Calculated properties

- BeMg₃S₂Se₂ [R3m], -1.5% biaxial strain in the (10-10) plane: PBEsol volume 21.8 Å³/atom
- Ni₆PtGe₄ [P3m1]: r²SCAN density of states within about 0.4 eV of the Fermi level 0.551 states/eV per atom
- Ti₃Pd₂PtIn₃ [P6̄2m], +1.2% uniaxial strain along [0001]: HSE06 calculated band gap 0.00 eV
- CaZrO3 [Cmcm]: mBJ hole mass (harmonic mean over directions) 1.039 m_e
- Hf₅Ge₃ [P6₃/mcm], at 8 GPa: MVS density of states within about 0.4 eV of the Fermi level 0.412 states/eV per atom
- FeCo₃Pt [P2₁/m], at 8 GPa: r²SCAN density of states within about 0.2 eV of the Fermi level 0.717 states/eV per atom, spin polarisation near the Fermi level -57.07 %, largest spin moment on one atom 3.046 μB
- YScTl₂Se₄ [P1̄], P-1 order: HSE06 calculated band gap 1.41 eV
- NbFeAs [P6̄2m]: r²SCAN (remark: not the ground state; doubtful: it relaxed to a cell whose proportions differ from the given one's by over 8%) bulk modulus 185 GPa
- In4BiAs2Sb [C2]: PBEsol energy relative to the P-4m2 order 0.574 meV/atom
- Cs₄K₂SbP [P6̄m2], +1% uniaxial strain along [0001]: r²SCAN volume 47.0 Å³/atom
- LiRuO₃ [R3̄]: SevenNet-l3i5 (machine-learned potential) (remark: without LO-TO splitting) highest zone-center phonon 528 cm-1
- InSnS [R3̄m]: r²SCAN+rVV10 (remark: doubtful: it includes the strain energy of another functional's geometry) formation energy -0.38 eV/atom